1. near-interface H interstitial at Si3N4 on GaN(1-100), host a-Si3N4, depth from interface 2: 3.4 Å, bonded neighbors: 1 N at q = +1, 1 Si at q = -1: HSE06 (remark: one site in one model) net spin moment (charge state +1) 0.00 μB, length of the H atom's shortest bond, to N (charge state +1) 1.033 Å, intrinsic atomic orbital (IAO) charge of the H atom (charge state +1) 0.33 e
2. near-interface H interstitial at Al2O3 on Al0.25Ga0.75N(0001), 5.0 Å into the Al0.25Ga0.75N from interface 2, the N face, (000-1), of Al0.25Ga0.75N against Al2O3, bonded to 1 N at charge +1, bonded to 1 Al + 2 Ga at charge -1: HSE06 (remark: one site in one model) net spin moment (charge state 0) 1 μB, intrinsic atomic orbital (IAO) charge of the H atom (charge state 0) 0.04 e, largest Hirshfeld spin of one atom, on H (charge state 0) 0.35 μB
3. HfSiO4/Si(001) interface with a nearby oxygen vacancy, in HfSiO4 (amorphous), 0.8 Å away from its boundary with the upper (001) side of the Si slab, interface no. 1, site with 2-fold silicon coordination: HSE06 (remark: one site in one model) net spin moment (charge state 0) 0.00 μB, shortest distance across the vacancy, Si-Si (charge state 0) 2.48 Å
4. interstitial O near the interface of amorphous HfO2 on amorphous Al2O3, 0.1 Å into the amorphous Al2O3 from interface 2, bonded to 1 Al + 2 Hf + 1 O at charge 0, bonded to 1 Al + 2 Hf at charge -2: HSE06 (remark: one site in one model) net spin moment (charge state -1) 1 μB, length of the O atom's shortest bond, to Al (charge state -1) 2.008 Å, intrinsic atomic orbital (IAO) charge of the O atom (charge state -1) -0.58 e, largest Hirshfeld spin of one atom, on O (charge state -1) 0.49 μB
5. nitrogen substituting for oxygen together with added hydrogen near the amorphous Al2O3/amorphous InGaZnO4 interface, depth in a-InGaZnO4 = 2.7 Å, relative to interface 2: HSE06 (remark: one site in one model; the passivant doesn't stay bonded at the defect) net spin moment (charge state +5) 1 μB, largest Hirshfeld spin of one atom, on N (charge state +5) 0.49 μB
6. near-interface H interstitial at Al2O3 on In0.5Ga0.5As(110), 0.1 Å into the amorphous Al2O3 from interface 2, the lower (110) face of In0.5Ga0.5As against Al2O3, bonded to 1 As at charge +1, bonded to 1 As at charge -1: HSE06 (remark: one site in one model) net spin moment (charge state +1) 0.00 μB, length of the H atom's shortest bond, to As (charge state +1) 1.512 Å, intrinsic atomic orbital (IAO) charge of the H atom (charge state +1) -0.01 e
7. sulfur substituting for silicon with added hydrogen close to the interface between Si3N4 and Si(001), z = 3.3 Å into Si, with z = 0 at interface 1: HSE06 (remark: one site in one model) net spin moment (charge state -1) 0.00 μB
8. H at an O vacancy near the interface of a Hf0.5Zr0.5O2/SiO2 stack on Si(001), 0.1 Å into the amorphous SiO2 from interface 2, the first interface of SiO2 with Hf0.5Zr0.5O2: HSE06 (remark: one site in one model; the passivant doesn't stay bonded at the defect; its depth differs with its charge) net spin moment (charge state +3) 0.00 μB, length of the H atom's shortest bond, to O (charge state +3) 0.989 Å, intrinsic atomic orbital (IAO) charge of the H atom (charge state +3) 0.40 e
9. phosphorus substituting for silicon with added hydrogen close to the interface between HfO2 and Si(001), at a depth of 3.1 Å in Si, measured from interface 1 between its upper (001) face and HfO2: HSE06 (remark: one site in one model; its depth differs with its charge) net spin moment (charge state +2) 0.00 μB
10. near-interface carbon interstitial in SiO2/4H-SiC(11-20), d = 6.3 Å into 4H-SiC (interface 2), q = +2: 1 C + 2 Si bonded, q = -2: 1 C + 3 Si bonded: HSE06 (remark: one site in one model) net spin moment (charge state 0) 2 μB, length of the C atom's shortest bond, to C (charge state 0) 1.359 Å, intrinsic atomic orbital (IAO) charge of the C atom (charge state 0) -0.64 e, largest Hirshfeld spin of one atom, on C (charge state 0) 0.54 μB